When cyclo[CH2CH2CH2CH2CH2CH](ads) on Rh(100) is calculated with r2SCAN+rVV10//rev-vdW-DF2 (remark: the same calculation in rev-vdW-DF2 missed its lab check), the formation energy relative to CH4(g) and H2(g) is 3.87 eV.

When an ordered monolayer of the alcohol C12H26O (R-OH → RO* + H*, R = dodecyl, H* on a surface anion) on bare monoclinic ZrO2(001) (2.48 molecules per nm², 2 per cell) is calculated with BEEF-vdW on rev-vdW-DF2 geometries (remark: this kind of calculation missed its lab check; such changes were mostly too negative; the surface may rebuild to a lower form; includes a rearrangement of the surface), the Φ_coated − Φ_uncoated (step in E_vac at zero band bending) is -0.79 eV.

When the reaction Mo((CH3)3CN)2(N(CH3)2)2* + H* → Mo((CH3)3CN)2(N(CH3)2)* + HN(CH3)2* on Si-terminated Mo5Si3(110) is calculated with RPBE//rev-vdW-DF2 (remark: the saddle is only one stage's, and another may be higher; DFT didn't follow the whole path), the ETS − EIS, with the reactants adsorbed separately as the initial state is 1.47 eV.

When an O atom (bonded to 3 In and 1 Ga; to 1 In and 2 Ga without the defect; 2.32 Å from the defect) at an O vacancy (charge +2; the missing O was bonded to 1 In and 2 Ga; nearest metals Ga at 2.1 Å, In at 2.3 Å, Ga at 2.4 Å, Ga at 3.0 Å and In at 3.5 Å) in amorphous In-Ga oxide (In:Ga = 1:1) is calculated with HSE06 on r2SCAN geometries (remark: such values missed their lab check; a learned potential made the glass), the nuclear quadrupole coupling constant C_Q of ¹⁷O is 3.81 MHz.

We ran HSE06 on a pair made of O-site N and the H interstitial in theta-Al2O3 (charge +1, spin 1/2, on the O site with 3 Al at a mean 1.79 Å, about C1 symmetry, nucleus: O with 3 Al at 1.75 to 1.88 Å, 2.84 Å from the atom with the most spin) (remark: this charge is never the stable one) and found that its smallest-magnitude principal value of the ¹⁷O hyperfine tensor is 0.10 MHz, its principal component of A(¹⁷O) with the second-largest magnitude is 0.13 MHz, its ¹⁷O A-tensor eigenvalue of largest magnitude is -7.07 MHz and its core correction A1c to the ¹⁷O Fermi-contact hyperfine coupling is 1.68 MHz.

When a pair made of S-site F and S-site N in 2H-MoS2 (P63/mmc) (2H polytype, at the measured lattice, charge 0, C3v symmetry, local vibrational mode: the 3rd highest of 3, mostly of atoms other than the defect's N and F, in a phonon gap) is calculated with RPBE (remark: its lab check passed, but had no case like this), the harm. freq. is 248 1/cm.

When AlAs (F-43m) with Zn on 1.56% of the Al sites (3.4×10²⁰ cm⁻³) (periodic array of neutral dopants, at the undoped r2SCAN lattice, no spin-orbit coupling) is calculated with r²SCAN (remark: not checked against measurements), the valence band edge shift due to doping (lowest split component) is -0.271 eV, the spectral weight of the lowest sublevel of the split valence band edge is 12 %, the Ev(doped) − Ev(undoped) for the second-lowest sublevel of the split edge is 0.080 eV and the spectral weight in the next-to-lowest level arising from valence band edge splitting is 87 %.

We ran LAK ΔSCF on r2SCAN geometries on an O atom (neighbours Ga at 1.81 Å (which has 4 O), Zn at 2.01 Å (4 O), Zn at 2.06 Å (5 O), In at 2.24 Å (7 O)) in amorphous 1:2:1 indium-gallium-zinc oxide (defect-free, quenched sample 5) (remark: not checked against measurements; a learned potential made the glass) and found that its O 1s XPS binding energy shift vs. the mean over O atoms in the defect-free film is -0.54 eV.

When Si-doped BP (F-43m, 6.25% of P sites substituted, 2.7×10²¹ cm⁻³) (periodic array of neutral dopants, at the undoped r2SCAN lattice, no spin-orbit coupling) is calculated with LAK on r2SCAN geometries (remark: the same calculation in HSE06 missed its lab check), the calculated Δ(EC − EV) of the pristine host with the same density p of jellium-compensated holes is 0.041 eV, the optical effective mass of the undoped host with the same number of holes in a jellium background is 0.450 m_0 and the unscreened plasmon energy of the undoped host at matched hole density in a homogeneous neutralizing background is 2.86 eV.

When the fourth transition state in the aqueous cleavage of the Zr-O bond of Zr(OSiH3)2(OH)-OSiH3 (a cluster model of a silicate of Zr) by HF2⁻ (3 further explicit waters, etchant at 1 mol/L, a path on which the metal first binds the new group; at this point: Zr-O breaks) is calculated with B3LYP-D4/C-PCM, the Zr(central)–O(leaving) bond length is 3.296 Å and the imaginary-mode frequency νi (magnitude) is 82 1/cm.

We ran r²SCAN on interstitial N in NbAl3 (I4/mmm) (most stable site, N next to 5 Al and 1 Nb) and found that its energy quantum of the softest of the three localised nitrogen vibrations with the host held fixed is 59 meV, its N vibrational energy ħω (middle of three modes, frozen host lattice) is 61 meV and its highest vibrational mode energy ħω of N (host atoms fixed) is 61 meV.

We ran harmonic transition-state theory on RPBE//rev-vdW-DF2 on the reaction MoH(cyclo[CCHCHCHCH])(CO)3* → MoH(CO)3* + cyclo[CCHCHCHCH]* on Mo(110) (remark: an adsorbate's ring lies on the surface, and has nearly left its metal; the barrier may be far too high, as the path may not begin at the reactant's lowest pose) and found that its decadic logarithm of the forward rate coefficient in s⁻¹ at 200 °C is 6.7, its decadic logarithm of the forward rate coefficient in s⁻¹ at 300 °C is 7.8 and its decadic logarithm of the forward rate coefficient in s⁻¹ at 400 °C is 8.6.

We ran a mean-field microkinetic model on RPBE//rev-vdW-DF2 (worse than guessing on published processes) on thermal atomic layer deposition of RuAl from sequential pulses of RuF5 and AlH3(N(CH3)3) on the Al-terminated RuAl(100) surface (doses: 10 Pa for 2 s then 100 Pa for 10 s, with 5 s purges) (remark: this model missed its lab check; some by-products' volatility is assumed; saturation is unsure, as dense layers rebuild the surface; no growth of RuAl, with solid AlF3 favoured; that may be false, as this functional puts deposition too far uphill) and found that its net Al loading per cycle at T = 100 °C is 0.00 atoms/nm² and its net Ru loading per cycle at T = 100 °C is 0.00 atoms/nm².

When an In atom (neighbours O at 2.08, 2.12, 2.13, 2.19 and 2.28 Å; nearest metal In at 3.29 Å; 4.27 Å from the defect) at an O vacancy with one H 2.6 Å away (charge 0; as H on metal; the missing O was bonded to 3 In and 1 Zn; the metals nearest to the vacant site are In at 1.8 Å, Zn at 1.9 Å, In at 2.2 Å, In at 2.7 Å and In at 3.4 Å) in a-In-Zn-O (cation ratio In:Zn = 2:1) is calculated with HSE06 on r2SCAN geometries (remark: a learned potential made the glass; the structure isn't a minimum in HSE06; it may ionize in a larger cell; this form is never the stable one in HSE06), the integrated s spin density within the atom's PAW sphere is 0.003 electrons, the on-site p spin magnetisation within the PAW radius is 0.001 electrons and the atomic d spin population ρd within the PAW radius is 0.000 electrons.

When PtSe2 under SnSSe (S-Sn-Se from the bottom), AbC AcB-stacked bilayer (sites lettered from the bottom, anions in capitals, strained to a common lattice) is calculated with optB86b-vdW (remark: not checked against measurements; rough, as the gap is nearly or fully closed), the Δφ (electrostatic potential in vacuum, above minus below) is 429.8 mV, the frequency of the shearing vibration between rigid layers is 16.0 1/cm and the layer-breathing phonon frequency with the layers treated as rigid is 25.4 1/cm.

We ran r2SCAN+rVV10 on the reaction O-H* + O-AlMeCl* → (O)2AlCl* + CH4 (later ligand exchange; following O-H* + AlMe2Cl → O-AlMeCl* + CH4; the grafted Al is bonded to one O and two OH of the surface) on amorphous Ta2O5 with an areal OH density of 4.7 groups/nm² (1.27 nm² cell) (remark: one patch of a glass that a learned potential made) and found that its Bader charge of the reacting Al atom at the transition state is 2.55 e and its Bader charge of the reacting C atom at the transition state is -0.69 e.

We ran r2SCAN+rVV10 on the reaction Si-O + CH3OH → Si-OCH3 + H-O of one molecule with one Si-O bond in carbon-doped oxide (SiCOH) with one CH3 per Si (amorphous Si22C22O33H66 model) (at one 1.63 Å bond picked as typical, with the attacked Si bonded to 3 O and 1 C, and the leaving O to 2 Si at an angle of 130° to the bond) (remark: the glass is a bond-switching model) and found that its change in zero-point energy on forming the prereaction complex from the gas-phase molecule and the empty glass is 0.06 eV, its ΔE_ZPE at the TS (vs. free gas + empty glass) is -0.03 eV and its zero-point energy correction to the reaction energy (relative to the free gas and the empty glass) is 0.06 eV.

We ran r2SCAN+rVV10 on the etch step F2(g) → 2 F (each on 2 Sr) (F2 breaking its F-F bond) on clean SrO-terminated (001) surface of tetragonal SrTiO3 (1.21 nm² cell) (remark: not checked against measurements; a spin crossing wasn't calculated; no saddle was found) and found that its transition-state energy relative to the initial state of the path is 0.00 eV.

When vacancy-mediated migration of Ge in RhAl intermetallic (Pm-3m) (on Rh's site, paired with a vacancy of Rh) is calculated with RPBE on r2SCAN geometries (remark: not checked against measurements), the solute–vacancy binding energy (positive = attractive) is 0.10 eV.

When a surface Si atom (bonded to 3 Co and 2 Si, and to I and Hf of the adsorbate; level with the adsorbate-free surface's top heavy atom; one of 2 alike) beside reacted HfI4 (split into HfI3 (on Co and Si) and I (on Co and Si)) on (111)-oriented CoSi2 with a bare surface ending in the atomic planes Si, Co, Si (coverage 0.91 per nm²) is calculated with r2SCAN on r2SCAN+rVV10 geometries (remark: other products may be lower), the net Bader charge of the silicon atom in the ground state is 0.41 e and the Bader charge of Si with the core hole (hole charge included) is -0.46 e.

We ran PBEsol + harmonic transition-state theory on rescaled r2SCAN geometries and vibrations on one additional F atom incorporated in an amorphous Ru50Ta50 matrix (mean over cells, no tunneling) (remark: not checked against measurements; a saddle's energy may be too low, if the glass itself settled; for H in metallic glasses such barriers are mostly above the measured ones; a learned potential made the glass; may be off by several orders of magnitude) and found that its lg(D/(m²·s⁻¹)) at 25 °C is -35.4 and its lg(D/(m²·s⁻¹)) at 100 °C is -29.6.

We ran r2SCAN+rVV10 on polar orthorhombic (Pca21) Hf0.5Zr0.5O2 ((011) film at -3% biaxial strain, one quasi-random Hf16Zr16O64 cell, lowest unconstrained path found for polarization reversal in 32 formula units) (remark: not checked against measurements; the path passes a structure below both polar states) and found that its polarization switching barrier is 15.7 meV per formula unit.

We ran r²SCAN on a pair made of Si-site Al and O-site S in α-quartz SiO2 (charge +3, C1 symmetry, local vibrational mode: the only one, mainly a stretch of O-S, in a phonon gap) (remark: the structure may be metastable in r2SCAN) and found that its mode kinetic energy fraction on O at 1.57 Å from the defect's S is 0.63, its fraction of the mode's kinetic energy localized on the defect's S atom is 0.26 and its angle between the c axis and the displacement of the defect S atom is 5 deg.

We ran r2SCAN with HSE06 band edges on In-site Na in InAl3As4 (indium aluminum arsenide) (P-43m) (an ordered alloy, with the pure elements as reservoirs) (remark: not checked against measurements) and found that its defect formation energy at mid-gap is 1.71 eV and its ground-state defect charge for EF − EV = Eg/2 is -2 e.